Simulation summary

DD-r2SCAN predicts that an interstitial Ta atom in monoclinic hafnium oxide (M_tot = 1 μ_B at q = +4, M_tot = 0 μ_B at q = +3) (remark: the spin is unsure; an unsure charge correction; the host also self-traps holes; such values missed their lab check) has a free-to-bound emission linewidth at 0 K (hole capture in charge state +3) of 0.49 eV.